DFT results

Crystal	Space group	System	Theory	Remark	²⁷Al isotropic hyperfine coupling constant [MHz]	²⁷Al anisotropic hyperfine constant b (A∥ = a + 2b) [MHz]
wurtzite AlN	P63mc	Co on Al's site, charge +1, spin 5/2, about C3v symmetry, nucleus: Al with 4 N at 1.88 to 1.94 Å, 3.1 Å from the atom with the most spin, mean of 3 alike	r2SCAN on HSE06 geometries	the isotropic part lacks core polarization	1.39	0.92